First-principles data

Compound, Space group, System, Theory, Remark, Substitution energy E_sub [eV]
zinc molybdate, "P2/c, No. 13", "W_Zn, substitution level 1/4", r2SCAN+D3(BJ), -, 0.52
cadmium gallate, "P-42m, No. 111", "Si_Ga, substitution level 1/8", DFT (PBEsol), doubtful, -2.27
HfRh6Si4, P-6m2, "Ir substituting for Rh (5-fold site), 1 in 18", hybrid DFT (HSE06), -, 0.34
diniobium carbide, "P-3m1, No. 164", "Mn_Nb, substitution level 1/18", DFT (r2SCAN), -, 1.27
CaScNi2Al4, "Amm2, No. 38", "Cd_Ca, substitution level 1/4", DFT (PBEsol), -, 0.69
BaMgPdAl, "R3m, No. 160", "Ge_Al, substitution level 1/8", MS-PBEl, doubtful: it includes the strain energy of another functional's geometry, -0.51
La2Rh2Pd4B, "P4/mmm, No. 123", "Pt_Pd (13-fold site), substitution level 1/16", PET-OMat-S (machine-learned potential), -, -0.19
φ-AgIn2, I4/mcm, "Cd substituting for Ag, 1 in 8", DFT (r2SCAN), -, 0.25
Hf2Co3NiSi4, "P-4m2, No. 115", "Ta_Hf, substitution level 1/8", MACE-MPA-0 (machine-learned potential), -, 1.39
InPS2Se2, "P1, No. 1", "Zn_In, substitution level 1/6", r2SCAN+D3(BJ), -, 1.06
4Hb-tantalum disulfide, -, "Na_Ta (site 2 of 2), substitution level 1/12", rVV10, -, 2.82
Mg2Pd4In3, "P-3m1, No. 164", "Ni_Pd (14-fold site), substitution level 1/16", DFT (r2SCAN), -, 1.02
Y3Sc3In2N8, "R-3m, No. 166", "C_N (site 3 of 4), substitution level 1/24", DFT (PBEsol), doubtful, 3.49
rock-salt scandium nitride, "Fm-3m, No. 225", "Nb_Sc, substitution level 1/16", PET-MAD-S 1.6 (machine-learned potential), -, 1.48
Ba3Mg2Cu2Sb4, "P-3m1, No. 164", "P_Sb (4-fold site), substitution level 1/16", r2SCAN+D3(BJ)-ATM, -, -0.32
Mg6LaSc, P4/mmm, "Zr substituting for Sc, 1 in 4", r2SCAN+rVV10+SOC, doubtful: it includes the strain energy of another functional's geometry, 0.54
ScZr2Al, "P4/mmm, No. 123", "Mn_Zr, substitution level 1/16", DFT (r2SCAN), doubtful: it includes the strain energy of another functional's geometry, 0.50
BaGa4O7, "C2/c, No. 15", "N_O (site 3 of 4), substitution level 1/14", SevenNet-l3i5 (machine-learned potential), -, 4.76
Ti5Pd, "Cmmm, No. 65", "W_Ti (site 2 of 3), substitution level 1/20", SOGGA, doubtful: it includes the strain energy of another functional's geometry, 0.31
Ba3Mg2Al7, "R-3m, No. 166", "Cd_Al (6-fold site), substitution level 1/28", hybrid DFT (HSE06), -, 0.06
triclinic CuWO4, P-1, "Bi substituting for W, 1 in 4", DFT (PBEsol), not the ground state; doubtful: two programs disagree under PBEsol, 6.42
GaAl3As3Sb, "Amm2, No. 38", "Cd_Al (next to 2 As and 2 Sb), substitution level 1/12", DFT (PBEsol), doubtful, 1.06
Mg7Sb, "Fm-3m, No. 225", "Mn_Mg (next to 12 Mg), substitution level 1/28", SOGGA, -, 1.10
W4S7Te, "Pm, No. 6", "Br_S (site 6 of 7), substitution level 1/28", PET-MAD-S 1.6+D3(BJ) (machine-learned potential), -, 1.16
BeZnS2, "I-42d, No. 122", "Cu_Zn, substitution level 1/8", DFT (PBEsol), -, 1.74
chalcopyrite copper aluminum diselenide, -, "Pd_Cu, substitution level 1/16", hybrid DFT (HSE06), -, 0.82
YCuS2, Pnma, "Se substituting for S (4-fold site), 1 in 16", WC, doubtful: it includes the strain energy of another functional's geometry, 0.51
MgCu4In, "F-43m, No. 216", "Zn_In, substitution level 1/4", DFT (LDA), -, 0.44
Ag7Al3, "P-1, No. 2", "Zn_Al (next to 12 Ag), substitution level 1/9", DFT (LDA), doubtful: it includes the strain energy of another functional's geometry, 0.30
HfZr4CN4, "I4mm, No. 107", "Nb_Zr (site 3 of 4), substitution level 1/20", DFT (r2SCAN), -, 1.52
Ag2ZnGeTe4, "I-42m, No. 121", "I_Te, substitution level 1/16", hybrid DFT (HSE06), doubtful: it includes the strain energy of another functional's geometry, 0.29
VZn3Ga3, "R-3m, No. 166", "Li_Zn, substitution level 1/12", SevenNet-0 (machine-learned potential), -, -0.21